Calculated properties

gaseous CH3F, name: fluoromethane
functional: PBE0-D3(BJ)//ωB97X-D3(BJ)
vertical ionization energy: 12.97 eV
adiabatic ionization energy: 12.16 eV

gaseous Me2S, name: dimethyl sulfide
functional: r2SCAN-D4//ωB97X-D3(BJ)
remark: this method's mean absolute error is over its lab check's limit
vertical ionization energy: 8.48 eV

gaseous SnMe2(CF3), name: dimethyl(trifluoromethyl)tin
functional: r2SCAN-D4//ωB97X-D3(BJ)
remark: not checked against measurements
vertical ionization energy: 8.07 eV
adiabatic ionization energy: 7.19 eV
vertical electron affinity: 1.50 eV
adiabatic electron affinity: 2.26 eV
anion vertical detachment energy: 2.65 eV

gaseous GeMe3(OCH2CF3), name: trimethyl(2,2,2-trifluoroethoxy)germane
functional: PBE0-D3(BJ)//ωB97X-D3(BJ)
remark: not checked against measurements
vertical ionization energy: 9.52 eV
adiabatic ionization energy: 9.09 eV

gaseous Al(SiMe3)Cl2, name: dichloro(trimethylsilyl)aluminium
functional: ωB97M-V//ωB97X-D3(BJ)
remark: not checked against measurements
vertical ionization energy: 9.40 eV
adiabatic ionization energy: 8.58 eV
vertical electron affinity: 0.02 eV
adiabatic electron affinity: 0.89 eV
anion vertical detachment energy: 1.80 eV

gaseous SbCl2(OEt), name: dichloro(ethoxo)antimony
functional: B2GP-PLYP-D3(BJ)//ωB97X-D3(BJ)
remark: not checked against measurements
vertical ionization energy: 10.38 eV
adiabatic electron affinity: 1.44 eV
anion vertical detachment energy: 3.17 eV

gaseous IrS, name: iridium monosulfide
functional: B2GP-PLYP-D3(BJ)//ωB97X-D3(BJ)
remark: not checked against measurements
vertical ionization energy: 8.89 eV
adiabatic ionization energy: 8.89 eV
vertical electron affinity: 1.82 eV
adiabatic electron affinity: 1.83 eV
anion vertical detachment energy: 1.83 eV

gaseous MnCp(NH2), name: amido(cyclopentadienyl)manganese
functional: B2GP-PLYP-D3(BJ)//ωB97X-D3(BJ)
remark: not checked against measurements; spin-contaminated
vertical ionization energy: 7.54 eV
adiabatic ionization energy: 7.40 eV
adiabatic electron affinity: 0.04 eV
anion vertical detachment energy: 0.25 eV